{"compound": "MgTaIrZn", "space_group": "F-43m", "system": "Cu substituting for Ir, 1 in 8", "method": "MS0", "remark": "doubtful: the cell isn't fully relaxed", "substitution energy [eV]": 2.05}